- amorphous SiO2 with 4.1 OH/nm², reaction [C4H7O2]* + MoCl5 → Cl* + [C4H7O2]MoCl4 at a full inhibitor layer of butanoic acid (bound by nPrCOOH + OH* → C4H7O2* + H2O; 3.4 per nm²), 10 Pa gas pressure, 1.45 nm² cell: transition-state theory on optB88-vdW//r²SCAN+rVV10 (remark: not checked against measurements; an unconfirmed saddle; one patch of a glass that a learned potential made; the slab has a lower form; with estimated vibrations) Arrhenius activation energy of the reaction from the adsorbed state at 400 °C 1.91 eV, log10 of the first-order rate constant for reaction of the adsorbed species, in s⁻¹, at 400 °C -1.1, log10 of the rate constant of the reverse reaction in s⁻¹ at 400 °C 0.7, log10 of the reaction probability at 400 °C -8.4